First-principles data

At the ωB97X-D3(BJ) level, the PtHF5···SiHCl2F product complex formed by gas-phase ligand exchange between PtF6 and SiH2Cl2 (triplet state) shows a r_Si–F (bond formed during the reaction) of 1.61 Å and a Mayer bond order of the new Si–F bond made by the reaction of 1.01.